Calculated properties

Task: estimate the HSE06 on r2SCAN geometries result for a Zn atom (neighbours O at 1.88, 1.93, 1.98 and 2.32 Å; nearest metal In at 2.80 Å; 4.78 Å from the defect) at an O vacancy holding one H (charge 0; as H on metal; the missing O was bonded to 2 In and 2 Zn; nearest metals Zn at 1.7 Å, Zn at 1.7 Å, In at 2.7 Å, Ga at 3.0 Å and In at 3.2 Å) in InGaZnO$_4$ (amorphous, quench rate = 270 K/ps) (remark: a learned potential made the glass; the structure isn't a minimum in HSE06; it may ionize in a larger cell; this form is never the stable one in HSE06).
Answer: s-like net spin within the atom's PAW radius 0.002 electrons, p-orbital spin population in the atom's PAW sphere 0.017 electrons and d component of the site-projected spin magnetisation (PAW sphere) 0.023 electrons